DFT results

At the rev-vdW-DF2 level, the reaction SiCl2SiCl3* → SiCl3* + SiCl2* on Co/Si-terminated CoSi2(110) shows a Si–Si distance at the transition state (breaking bond) of 2.81 Å, a ν‡ (magnitude of the imaginary frequency, fixed slab) of 77 cm-1, a net Bader charge on the adsorbate in the activated complex of -0.28 e and a zero-point vibrational energy correction to the forward reaction barrier of -0.03 eV.